Within DFT-PBEsol, (Ga, P):Hf0.5Zr0.5O2, antipolar orthorhombic Pbca, Ga/(all cations) = 9.38%, P/(all cations) = 9.38% (stress-free, one quasi-random Hf13Zr13Ga3P3O64 cell) (remark: not checked against measurements) is found to have an energy relative to the monoclinic phase of 158.4 meV per formula unit. (Al, V):ZrO2, antipolar orthorhombic Pbca, Al/(all cations) = 6.25%, V/(all cations) = 6.25% (stress-free, one quasi-random Zr28Al2V2O64 cell) was studied in HSE06 on r2SCAN+rVV10 geometries (remark: not checked against measurements), where its energy relative to the monoclinic phase equals 96.9 meV per formula unit. antipolar orthorhombic (Pbca) ZrO2 with La on 6.25% of the cation sites and V on 6.25% of the cation sites (stress-free, one quasi-random Zr28La2V2O64 cell) was studied in r2SCAN+rVV10 (remark: not checked against measurements), where its energy relative to the monoclinic phase equals 26.8 meV per formula unit.